Calculated properties

1. monoclinic In2TlCsI4 (P2/m): DFT (LDA) (remark: doubtful) direction-averaged hole mass mh (harmonic mean) 1.069 m0
2. wurtzite CdS (P63mc), -0.5% uniaxial strain along [1-100]: DFT-HSE06 theoretical VBM–CBM gap 1.97 eV; vs experimental value: unstrained CdS (wurtzite, P63mc): band gap 2.5 eV
3. Ta3WCo2 (Fmm2), +0.75% biaxial strain in the (001) plane: DFT-PBEsol atomic volume 14.8 Å3/atom
4. Mo2WRh5 (Amm2): DFT-HSE06 ΔHf -0.27 eV atom⁻¹